DFT results

At the rev-vdW-DF2//r²SCAN+rVV10 level, (cyclopentadienyl)tris(dimethylamido)hafnium adsorbed on a full inhibitor layer of (dimethylamino)trimethylsilane (bound by SiMe3(NMe2) + H* → SiC3H9* + C2H7N; 2.8 per nm²) on amorphous SiO2 surface with an OH density of 4.1 nm⁻² (1.45 nm² cell) (remark: not checked against measurements; one patch of a glass that a learned potential made; the slab has a lower form) shows a ΔE_ads for the molecularly adsorbed state (negative = stable) of -0.53 eV. According to PBEsol on HSE06 geometries, iron in an interstitial position in monoclinic HfO2 in P2_1/c (charge 0, spin 1, about C1 symmetry, nucleus: O with 3 Hf at 2.06 to 2.18 Å, 2.52 Å from the atom with the most spin) has a ¹⁷O isotropic hyperfine coupling constant of -12.9 MHz, a ¹⁷O dipolar hyperfine coupling T (A∥ = a_iso + 2T) of -3.02 MHz, a quadrupolar coupling constant χ of oxygen-17 of 1.52 MHz and an integrated spin magnetization in the atom's Voronoi volume of 0.033 electrons.